First-principles data

PBE+D3 gives Sc5Ge3 (space group P6_3/mcm, #193) a V/N of 19.5 Å³/atom.